{"formula": "NpAg4O5", "sg": "#87", "xc": "DFT (r2SCAN)", "incompressibility [GPa]": 87}
{"formula": "BeMg5S3Se3", "sg": "#156", "xc": "PET-MAD-S 1.6 (machine-learned potential)", "incompressibility [GPa]": 55}
{"formula": "InRu5Hf4", "sg": "#123", "xc": "DFT (r2SCAN)", "incompressibility [GPa]": 203}
{"formula": "WHfMn2O8", "sg": "#65", "xc": "DFT-PBEsol", "incompressibility [GPa]": 152}